{"compound": "BaEuAg2Te2F2", "space_group": "P4mm", "method": "r2SCAN+U", "Curie–Weiss θ [K]": -3.6}